## BN (space group F-43m, No. 216), C–H defect pair (C_{B}–H_{i}), energetically preferred configuration in each charge state
r2SCAN results
remark: not checked against measurements
defect relaxation volume in charge state +1 at E_F = E_VBM: 4.3 Å3
defect relaxation volume in charge state +1 at E_F = E_CBM: 4.9 Å3
strain derivative of the defect formation energy, dE_f/dε, for biaxial tension in the (001) plane, q = +1, E_F at the VBM: -166 meV/%
minimum ∂E_form/∂ε over orientations, uniaxial tension along [110] with lateral relaxation, charge state +1, Fermi level at E_v: -183 meV/%
strain coefficient of the formation energy (tension positive) for uniaxial loading along [110] with free lateral relaxation, most positive over orientations, charge +1, Fermi level at E_V: 16 meV/%

## ferroelectric orthorhombic HfO2, interstitial Fe atom, in the energetically most favorable arrangement on its migration route
PBEsol results
remark: a rival form or path lies close; not checked against measurements
defect relaxation volume in charge state +3 at E_F = E_VBM: 14.2 Å3
defect relaxation volume in charge state +3 at E_F = E_CBM: 19.7 Å3

## GaN, Rh on the Ga site, energetically preferred configuration in each charge state
HSE06 results
remark: not checked against measurements
defect relaxation volume in charge state -1 at E_F = E_VBM: 6.2 Å3
defect relaxation volume in charge state -1 at E_F = E_CBM: 0.1 Å3
strain derivative of the defect formation energy, dE_f/dε, for biaxial tension in the (001) plane, q = -1, E_F at the VBM: -90 meV/%
formation energy change per unit tensile strain under [100] uniaxial stress, q = -1, E_F at the valence band maximum: -31 meV/%

## 3C-SiC (space group F-43m), O on C's site next to O on C's site, in its lowest form at each charge
r2SCAN results
remark: not checked against measurements
defect relaxation volume in charge state +2 at E_F = E_VBM: 1.4 Å3
defect relaxation volume in charge state +2 at E_F = E_CBM: 0.5 Å3
minimum dE_f/dε over defect orientations for biaxial tensile strain in the (001) plane, q = +2, E_F at the VBM: -85 meV/%
largest (most positive) strain derivative of the formation energy among defect orientations, (001) biaxial tension, charge state +2, Fermi level at the valence band maximum: 91 meV/%
minimum ∂E_form/∂ε over orientations, uniaxial tension along [110] with lateral relaxation, charge state +2, Fermi level at E_v: -188 meV/%
strain coefficient of the formation energy (tension positive) for uniaxial loading along [110] with free lateral relaxation, most positive over orientations, charge +2, Fermi level at E_V: 98 meV/%

## MgO, C–vacancy defect pair (C_{O}–V_{O}), in the energetically most favorable arrangement on its migration route
PBEsol results
remark: not checked against measurements
defect relaxation volume for q = 0: 9.7 Å3

## B2 NiAl (space group Pm-3m), Sb on Ni's site
PBEsol results
remark: not checked against measurements
defect relaxation volume: 16.0 Å3
dE_f/dε for biaxial strain in the (001) plane, tension positive: -120 meV/%
dE_f/dε (uniaxial stress ∥ [100], tensile ε > 0): -36 meV/%

## Ag (space group Fm-3m, No. 225), interstitial H atom, another low-energy configuration, H with 4 neighboring Ag, 1.78 Å from the closest Ag site of the perfect crystal
r2SCAN results
remark: rough, from a coarse k-mesh
defect relaxation volume: 2.7 Å3

## beta-Ga2O3 (space group C2/m, No. 12), N on the O site, energetically preferred configuration in each charge state
r2SCAN results
remark: not checked against measurements
defect relaxation volume for q = 0: 2.1 Å3

## Ta2N (space group P-31m), Cl trapped at a vacancy of Ta, Cl next to 5 Ta and 4 N
r2SCAN results
remark: rough, from a coarse k-mesh
defect relaxation volume: 3.9 Å3

## bixbyite In2O3 (space group Ia-3), Y on In's site, in its lowest form at each charge
HSEsol results
remark: not checked against measurements
defect relaxation volume for q = 0: 4.5 Å3
lowest (most negative or least positive) strain derivative of the formation energy among defect orientations, (001) biaxial tension, q = 0: -58 meV/%
max. slope of formation energy vs. (001) biaxial tensile strain across orientational variants of the defect, charge 0: -45 meV/%
strain sensitivity of the defect formation energy under [110] uniaxial tensile stress, signed minimum over orientations (q = 0): -32 meV/%
strain derivative of the defect formation energy for uniaxial stress along [110] (tensile strain positive), charge state 0, maximum over defect orientations: 1 meV/%

## CuAu-I ordered In0.5Ga0.5As (space group P-4m2, No. 115), As-on-In antisite defect, ordered phase of the alloy, minimum-energy defect configuration at each q
DD-r2SCAN results
remark: not checked against measurements
defect relaxation volume in charge state +1 at E_F = E_VBM: -1.2 Å3
defect relaxation volume in charge state +1 at E_F = E_CBM: 14.7 Å3
strain derivative of the defect formation energy, dE_f/dε, for biaxial tension in the (001) plane, q = +1, E_F at the VBM: -29 meV/%
dE_f/dε under uniaxial stress ∥ [100] (tetragonal setting, tensile ε > 0, charge state +1, E_F = E_VBM): -14 meV/%

## Au (space group Fm-3m), V on Au's site
r2SCAN results
relaxation volume in a 216-site supercell: -2.0 Å3
distance from the point-defect atom to the closest gold atom: 2.88 Å
net atomic charge of the V defect atom from Bader analysis: 1.25 e
local magnetic moment of the V defect atom, positive when parallel to the cell's total moment: 2.58 Bohr magnetons

## Ru, Cr substitutional
RPBE results
remark: the same calculation in PBEsol missed its lab check
defect relaxation volume: -1.8 Å3
dE_f/dε for biaxial strain in the (001) plane, tension positive: 48 meV/%
dE_f/dε (uniaxial stress ∥ [100], tensile ε > 0): 18 meV/%

## Si2N2O (space group Cmc21), B on Si's site, in its lowest form at each charge
r2SCAN results
remark: not checked against measurements
defect relaxation volume in charge state +1 at E_F = E_VBM: -11.3 Å3
defect relaxation volume in charge state +1 at E_F = E_CBM: -0.7 Å3

## RuAl (space group Pm-3m, No. 221), Ni on the Ru site
r2SCAN results
relaxation volume in a 216-site supercell: -2.8 Å3
distance from the point-defect atom to the closest aluminum atom: 2.59 Å
net atomic charge of the Ni defect atom from Bader analysis: -1.05 e

## monoclinic ZrO2 (space group P21/c), interstitial H next to interstitial O, in its lowest form at each charge
r2SCAN results
remark: the pair may not be bound; not checked against measurements
defect relaxation volume in charge state -3 at E_F = E_VBM: 11.9 Å3
defect relaxation volume in charge state -3 at E_F = E_CBM: 11.5 Å3
strain derivative of the defect formation energy, dE_f/dε, for biaxial tension in the (001) plane, q = -3, E_F at the VBM: -87 meV/%
formation energy change per unit tensile strain under [100] uniaxial stress, q = -3, E_F at the valence band maximum: -135 meV/%